DFT results

r2SCAN with HSE06 band edges gives interstitial O in In2Ti2O7 (space group C2/m) (remark: further charges may be stable) a transition level above valence band (+2/+1) of 0.84 eV, a transition level below conduction band (+2/+1) of 4.02 eV, a transition level above valence band (+1/0) of 1.16 eV, a transition level below conduction band (+1/0) of 3.70 eV, a transition level above valence band (0/-2) of 2.68 eV and a transition level below conduction band (0/-2) of 2.19 eV.
HSE06 predicts that the vacancy–scandium complex (V_O–Sc_Hf) in monoclinic HfO2 has a transition level above valence band (+2/+1) of 0.24 eV, a transition level below conduction band (+2/+1) of 5.45 eV, a transition level above valence band (+1/0) of 4.04 eV, a transition level below conduction band (+1/0) of 1.65 eV, a transition level above valence band (0/-1) of 4.52 eV and a transition level below conduction band (0/-1) of 1.16 eV.
HSE06 gives the vacancy–silicon complex (V_Al–Si_Al) in theta-Al2O3 (remark: the host may rearrange around Si_Al–v_Al(+1); the host may rearrange around Si_Al–v_Al(0)) a transition level above valence band (+1/0) of 0.63 eV and a transition level below conduction band (+1/0) of 5.94 eV.
HSE06 gives interstitial hydrogen in rhombohedral ZnAlAsS (space group #160) a transition level above valence band (+1/-1) of 1.13 eV and a transition level below conduction band (+1/-1) of 1.14 eV.